DFT (r2SCAN) gives Li2SeI6 [C2/m] an electronic part of the relative permittivity (ε_el) of 7.30.

DFT (r2SCAN) gives MgP4 [P21/c] an electronic part of the relative permittivity (ε_el) of 9.24.